Computed values

Formula & Symmetry & Theory & Formation energy [eV/atom] & lab value \\
\hline
cubic germanium monosulfide & Fm-3m & LDA & -0.4 & GeS (Pnma): formation enthalpy -69 kJ/mol (298 K) \\
NiScLiSi & F-43m & RPA@r2SCAN & -0.6 & - \\